According to DFT-PBEsol, the tetragonal RbK₂OsO₄(100) surface in I4̄m2 (film thickness 6.3 Å) has a surface energy of 0.43 J m-2.